First-principles data

With r²SCAN+SOC, we obtain for hole-type charge carriers in cubic perovskite AlNdO3 [Pm-3m] a Seebeck coefficient (1e+18 cm⁻³ doping, 600 K) of 741 μV K⁻¹, a Seebeck coefficient (1e+19 cm⁻³ doping, 600 K) of 543 μV K⁻¹, a Seebeck coefficient (1e+20 cm⁻³ doping, 600 K) of 347 μV K⁻¹ and a Seebeck coefficient (1e+21 cm⁻³ doping, 600 K) of 169 μV K⁻¹.